DFT results

Th2Ge(101) surface (I4/mcm, tetragonal), 9.3-Å-thick slab / r2SCAN / workfunction 3.02 eV